- Co2ZnGe in P4/mmm: optB86b-vdW (remark: doubtful: it includes the strain energy of another functional's geometry) heat of formation -0.1 eV per atom
- La12AgAu2Zn6Al3 in C2: hybrid DFT (HSE06) (remark: doubtful: it includes the strain energy of another functional's geometry) heat of formation -0.4 eV per atom
- NbSn2 in I4/mmm: DFT (PBEsol) heat of formation -0.2 eV per atom
- Pt5Al in P-62m: r2SCAN+SOC (remark: doubtful: it includes the strain energy of another functional's geometry) heat of formation -0.4 eV per atom
- FeF2 in Pbcn: DFT (r2SCAN) (remark: not the ground state) heat of formation -2.3 eV per atom; vs observed: FeF2 (P42/mnm): formation enthalpy = -702.9 kJ/mol (298 K)
- Cd2Zn2Hg2S5Te in P1: DFT-LDA (remark: doubtful: it includes the strain energy of another functional's geometry) heat of formation -0.5 eV per atom
- MgCuAs in P63mc: vdW-DF (remark: doubtful: it includes the strain energy of another functional's geometry) heat of formation -0.2 eV per atom
- CoPtSe4 in P2/m: DFT (r2SCAN) (remark: doubtful: it includes the strain energy of another functional's geometry) heat of formation -0.4 eV per atom
- Sr2Ca2Bi2S in I4/mmm: BEEF-vdW (remark: doubtful: it includes the strain energy of another functional's geometry) heat of formation -1.3 eV per atom
- Ru11Rh3 in P3m1: rev-vdW-DF2 (remark: doubtful: it includes the strain energy of another functional's geometry) heat of formation 0.0 eV per atom
- Mg2HfGa5 in I4/mmm: DFT (r2SCAN) heat of formation -0.2 eV per atom
- BaPbUCoO6 in F-43m: DFT (PBEsol) heat of formation -2.2 eV per atom